Relaxed structures from a DFT study of Si on B's site next to Si on B's site in BN (F-43m)

They can include metastable forms, forms that only their symmetry keeps from distorting, and reference structures, such as a clean host or a free molecule. Many lattices were held, and may come from another functional. Learned potentials proposed many of the starting structures, and made any amorphous part.

A supercell with the defect (106 B, 108 N and 2 Si atoms, charge +1, net moment 1 μB), relaxed in HSE06:
216
Lattice="0 10.8294 0 -10.8294 0 0 0 0 10.8294" pbc="T T T"
B -8.965 1.842 0.037
B -5.419 1.809 0.003
B -1.918 1.842 0.036
B -7.2 3.626 0.007
B -3.634 3.63 0.004
B 0.001 3.662 0.037
B -9.017 5.426 0.006
B -5.415 5.421 0.002
B -1.813 5.422 0.005
B -7.206 7.21 0.001
B -3.62 7.214 0.001
B -0.001 7.214 0.001
B -8.986 8.973 -0.001
B -5.419 9.018 0.001
B -7.208 10.827 0.002
B -3.636 10.823 0.006
N -6.316 0.903 0.907
N -2.747 0.906 0.93
N -8.086 2.73 0.924
N -4.522 2.714 0.908
N -0.909 2.711 0.905
N -9.925 4.535 0.925
N -6.31 4.522 0.907
N -2.714 4.518 0.906
N -8.117 6.319 0.907
N -4.514 6.318 0.905
N -0.905 6.319 0.905
N -9.924 8.115 0.904
N -6.316 8.119 0.905
N -2.719 8.112 0.904
N -8.119 9.925 0.904
N -4.521 9.923 0.906
N -0.947 9.88 0.949
N -9.847 0.984 1.014
B -1.836 0.003 1.834
B -7.2 1.813 1.821
B -3.634 1.81 1.825
B -9.014 3.627 1.822
B -5.415 3.617 1.812
B -1.816 3.62 1.815
B -7.214 5.419 1.81
B -3.614 5.419 1.81
B 0 5.427 1.819
B -9.02 7.215 1.812
B -5.414 7.219 1.808
B -1.81 7.215 1.809
B -10.828 8.999 1.83
B -7.214 9.019 1.81
B -3.619 9.021 1.808
B -5.419 10.828 1.811
B -8.986 0 1.856
B 0.001 1.843 1.857
N -8.1 0.905 2.73
N -4.522 0.903 2.716
N -0.906 0.907 2.715
N -9.925 2.73 2.73
N -6.31 2.713 2.716
N -2.714 2.711 2.712
N -8.117 4.52 2.715
N -4.512 4.516 2.711
N -0.906 4.517 2.712
N -9.926 6.321 2.714
N -6.315 6.319 2.709
N -2.71 6.318 2.709
N -8.12 8.121 2.708
N -4.513 8.121 2.709
N -0.903 8.113 2.716
N -9.924 9.925 2.714
N -6.316 9.924 2.71
N -2.719 9.926 2.717
B -7.206 -0.001 3.619
B -9.017 1.811 3.621
B -5.415 1.808 3.615
B -1.813 1.81 3.616
B -7.214 3.615 3.614
B -3.614 3.615 3.613
B 0 3.624 3.621
B -9.021 5.419 3.614
B -5.414 5.417 3.612
B -1.809 5.418 3.612
B -7.216 7.218 3.611
B -3.612 7.219 3.61
B 0 7.214 3.615
B -9.02 9.017 3.614
B -5.414 9.021 3.61
B -1.81 9.02 3.614
B -3.62 10.828 3.616
B -0.001 10.828 3.616
N -9.926 0.903 4.512
N -6.31 0.903 4.512
N -2.713 0.903 4.512
N -8.117 2.712 4.514
N -4.514 2.71 4.512
N -0.905 2.711 4.514
N -9.926 4.519 4.515
N -6.315 4.515 4.514
N -2.71 4.515 4.512
N -8.119 6.317 4.512
N -4.512 6.317 4.512
N -0.904 6.317 4.512
N -9.926 8.115 4.508
N -6.315 8.12 4.51
N -2.71 8.12 4.511
N -8.117 9.923 4.51
N -4.514 9.924 4.511
N -0.905 9.924 4.51
B -7.206 1.806 5.405
B -3.62 1.806 5.408
B -0.001 1.806 5.408
B -9.02 3.617 5.41
B -5.414 3.613 5.413
B -1.81 3.615 5.41
B -7.216 5.416 5.413
B -3.612 5.416 5.413
B 0 5.42 5.409
B -9.021 7.215 5.41
B -5.414 7.217 5.412
B -1.809 7.217 5.411
B -7.214 9.019 5.41
B -3.614 9.019 5.41
B 0 9.01 5.402
B -9.017 10.823 5.403
B -5.415 10.827 5.408
B -1.813 10.825 5.407
N -8.1 0.9 6.294
N -4.522 0.902 6.307
N -0.907 0.898 6.309
N -9.924 2.709 6.31
N -6.316 2.71 6.314
N -2.719 2.709 6.307
N -8.12 4.514 6.315
N -4.513 4.514 6.315
N -0.904 4.522 6.308
N -9.926 6.314 6.31
N -6.315 6.316 6.314
N -2.71 6.317 6.314
N -8.117 8.114 6.309
N -4.512 8.118 6.313
N -0.906 8.117 6.312
N -9.925 9.904 6.294
N -6.31 9.922 6.307
N -2.714 9.923 6.311
B -8.986 1.805 7.168
B -5.419 1.807 7.213
B -1.836 1.802 7.19
B -7.214 3.615 7.214
B -3.619 3.614 7.215
B 0.001 3.635 7.194
B -9.02 5.419 7.212
B -5.414 5.416 7.216
B -1.81 5.419 7.215
B -7.214 7.215 7.214
B -3.614 7.216 7.214
B 0 7.208 7.205
B -9.014 9.007 7.202
B -5.415 9.017 7.212
B -1.816 9.014 7.209
B -7.2 10.822 7.203
B -3.634 10.825 7.199
B 0.001 10.792 7.167
N -9.847 0.821 8.01
N -6.316 0.902 8.117
N -2.747 0.9 8.094
N -8.119 2.709 8.12
N -4.521 2.712 8.117
N -0.947 2.754 8.075
N -9.924 4.519 8.12
N -6.316 4.515 8.119
N -2.719 4.522 8.12
N -8.117 6.315 8.117
N -4.514 6.317 8.119
N -0.905 6.315 8.118
N -9.925 8.1 8.099
N -6.31 8.113 8.116
N -2.714 8.117 8.118
N -8.086 9.905 8.099
N -4.522 9.921 8.115
N -0.91 9.924 8.118
B -7.208 1.808 9.021
B -3.636 1.811 9.018
B -5.419 3.616 9.022
B -1.836 3.64 9.027
B -8.986 3.661 9.024
B -7.206 5.425 9.023
B -3.62 5.421 9.023
B -0.001 5.421 9.023
B -9.017 7.208 9.018
B -5.415 7.214 9.021
B -1.813 7.213 9.019
B -7.2 9.008 9.016
B -3.634 9.005 9.019
B 0.001 8.972 8.986
B -8.965 10.792 8.987
B -5.419 10.826 9.02
B -1.918 10.793 8.988
Si -10.779 1.751 9.078
N -9.847 9.815 9.845
N -8.11 0.902 9.927
N -4.521 0.903 9.927
N -1.173 0.903 9.926
N -6.316 2.712 9.927
N -2.747 2.735 9.93
N -8.1 4.535 9.929
N -4.522 4.522 9.927
N -0.907 4.52 9.931
N -9.926 6.317 9.927
N -6.31 6.317 9.927
N -2.713 6.317 9.927
N -8.1 8.099 9.924
N -4.522 8.113 9.926
N -0.907 8.115 9.922
N -6.316 9.922 9.926
N -2.747 9.899 9.924
N -9.847 2.819 10.008
Si -10.779 0.054 10.775
B -1.836 8.995 10.826
